As dangling bond (backed by one As, one Ga and one In) with S in place of the As near the interface of Al2O3 on As-terminated In0.5Ga0.5As(001), in the In0.5Ga0.5As, 0.9 Å away from interface 1 with Al2O3, top (001) face, arsenic termination / hybrid DFT (HSE06) (remark: one site in one model; includes a wider rearrangement of the stack; this method missed its lab check) / (0/-2) charge transition level above the VBM of In0.5Ga0.5As: 0.39 eV